The recoil ejection of NH3 from the surface of aminated monoclinic HfO2(001), with 3.8 bridging NH2 and 3.8 bridging OH per nm², then modified (added HF: 5.7 per nm²) (kick to the intact NH3 along the outward normal, no covalent anchoring, N sitting 0.73 Å lower than the highest atom, cell area 1.06 nm², 0 K) was studied in r²SCAN molecular dynamics (remark: not checked against measurements), where its outward kinetic energy left to the NH3 once it has escaped (estimated after a recoil of 0.6074 eV) equals 0.01 eV, its outward kinetic energy left to the NH3 once it has escaped (estimated after a recoil of 0.7644 eV) equals 0.17 eV and its outward kinetic energy left to the NH3 once it has escaped (estimated after a recoil of 1.274 eV) equals 0.66 eV.